H interstitial near the SiO2/Si(001) interface (model 2), 1.4 Å from interface 1 into the Si, q = +1: bonded to 2 Si, q = -1: bonded to 1 Si; hybrid DFT (HSE06) (remark: one site in one model); net spin moment, q = 0 1 μB; shortest interatomic distance from the H atom to a bonded neighbour, Si, charge state 0 1.490 Å; q_IAO(H), charge state 0 -0.10 e; largest Hirshfeld atomic magnetic moment, on Si, in charge state 0 0.53 μB
titanium disilicide (No. 63), Bi_Si center, lowest-energy inequivalent site; PBEsol on r2SCAN geometries (remark: not checked against measurements); solution energy of Bi relative to bulk Bi and bulk Si 3.01 eV
fluorinated bixbyite Y2O3(111), with 3.1 bridging F per nm², after adsorbing 0.5 HF per nm², reaction HF(g) → HF(surface, split or whole), 1.94 nm² cell; rev-vdW-DF2//r2SCAN+rVV10 (remark: not checked against measurements); coverage-averaged reaction energy, 0 → this coverage -2.14 eV
fluorinated wurtzite ZnO(10-10), with 11.9 F per nm², ligand transfer F* + Htfac → tfac* + HF (tfac = trifluoroacetylacetonate), which hands tfac to a top Zn atom (originally bonded to 4 F and 1 O), 1.34 nm² cell; rev-vdW-DF2//r2SCAN+rVV10 (remark: not checked against measurements; the surface is metastable, as it has a lower form); adsorption energy of the reactant in the initial state, negative when bound -0.70 eV; E_rxn, isolated reactants to isolated products -0.15 eV; reaction energy to the adsorbed products, referenced to the separated reactants, excluding desorption -0.46 eV; desorption energy of the product molecule 0.31 eV; reaction energy from the separated reactants to the separated products, in the surface's lowest form found -0.17 eV
indium gallium zinc oxide (No. 10), (Al_Zn–V_Ga) defect complex, ordered cations, spin moment of 1 μB in the +1 charge state and 0 μB in the 0 charge state; DFT (r2SCAN) (remark: one charge is never the lowest (negative U); the spin is unsure); ΔQ (+1/0) 5.03 amu^½ Å; largest atom displacement on changing charge state, +1/0 0.44 Å
reaction Cu(hfac)(cod)* → Cu(cyclo[CCH2CH2CHCHCH2CH2CH])(hfac)* + H* on Al-terminated θ-CuAl2(001) precovered with 1.6 hfac per nm², 1.83 nm² cell, cod: 1,5-cyclooctadiene, hfac: hexafluoroacetylacetonate; harmonic transition-state theory on r2SCAN+rVV10//rev-vdW-DF2 (remark: the same calculation in rev-vdW-DF2 missed its lab check on clean surfaces' barriers; the surface itself rearranges; the layer rearranges into a higher form than its reference, and a lower one may exist; an adsorbed state may be short-lived; it may split as it lands; the barrier may be far too high, as the path may not begin at the reactant's lowest pose; may be too fast, as any rise to the separated fragments isn't counted); 200 °C forward rate constant, log10(k/s⁻¹) -2.9; 300 °C forward rate constant, log10(k/s⁻¹) -0.2; 400 °C forward rate constant, log10(k/s⁻¹) 1.7
formation of AlCl2 and GeH3Cl from AlCl3 and GeH3 via gas-phase abstraction; ωB97M-V//ωB97X-D3(BJ); transmission coefficient κ (Eckart tunneling, highest TS, 100 °C) 1.1; transmission coefficient κ (Eckart tunneling, highest TS, 200 °C) 1.1; transmission coefficient κ (Eckart tunneling, highest TS, 300 °C) 1; transmission coefficient κ (Eckart tunneling, highest TS, 400 °C) 1
α-cristobalite SiO2(101) with 4.9 F per nm², then modified (O replaced by 2 F: 0.6 per nm²), recoil ejection of Si from the surface, kick along the outward normal to the Si atom and not to its ligands, which has 2 Si-O and 2 Si-F bonds to the surface or its ligands and lies 1.00 Å below the highest atom, 1.63 nm² cell at 0 K; r2SCAN molecular dynamics (remark: not checked against measurements; it's so stretched that it may come apart); estimated outward kinetic energy Ek retained by SiF2 after ejection by a recoil of 25.9 eV 6.21 eV; estimated outward kinetic energy Ek retained by SiF after ejection by a recoil of 32.47 eV 8.06 eV
antiparallel CdCl2/HfSe2 heterobilayer (CdCl2 on top) sliding from AbC AcB to AbC BaC stacking, stacking written from the bottom layer up, anion sites capitalized, lattice mismatch fully accommodated by strain; optB86b-vdW (remark: not checked against measurements; sensitive to the choice of valence shells); interlayer binding energy per unit area for the AbC AcB stacking 17.94 meV/Å^2; interlayer sliding energy barrier Eb from AbC AcB stacking order 16.83 meV per unit cell; energy barrier per unit area for interlayer sliding away from AbC AcB stacking 1.376 meV/Å^2; interlayer sliding energy barrier Eb from AbC BaC stacking order 8.78 meV per unit cell; peak interlayer shear stress out of AbC AcB stacking 296 MPa
reaction of ZrCl3I with HI to form ZrCl2I2 and HCl in the gas phase; transition-state theory with Eckart tunneling on PBE0-D3(BJ)//ωB97X-D3(BJ) (remark: the same calculation in ωB97M-V missed its lab check on rates); decadic logarithm of the reaction rate constant in cm³ per molecule per second at 100 °C in the high-pressure limit -16.5; decadic logarithm of the reaction rate constant in cm³ per molecule per second at 200 °C in the high-pressure limit -15.7; decadic logarithm of the reaction rate constant in cm³ per molecule per second at 300 °C in the high-pressure limit -15.2; decadic logarithm of the reaction rate constant in cm³ per molecule per second at 400 °C in the high-pressure limit -14.8
Rh(CH2CHCH2)(CO)2 on Al/Rh-terminated RhAl(110) in the presence of preadsorbed hydrogen (7.9 × 10¹⁴ atoms/cm²), A = 1.01 nm²; rev-vdW-DF2; net Bader charge of the adsorbate -0.62 e; adsorption-induced work function change -0.50 eV; upper end of the adsorbate's harmonic vibrational spectrum 3119 cm^-1
4H-SiC (P63mc), Be on Si's site next to interstitial F, 4H polytype, charge -1, C1 symmetry, local vibrational mode: the highest of 5, mainly a stretch of C-F; DFT (r2SCAN) (remark: may lie within the host's longitudinal optical band); mode kinetic energy fraction on the defect F 0.40; mode KE fraction on one C (1.45 Å from defect F) 0.28; mode KE fraction on one C (1.87 Å from defect Be) 0.12; mode kinetic energy fraction on the defect Be 0.04; mode KE fraction on one C (1.84 Å from defect Be) 0.02; angle between the c axis and the displacement of the defect F atom 5 °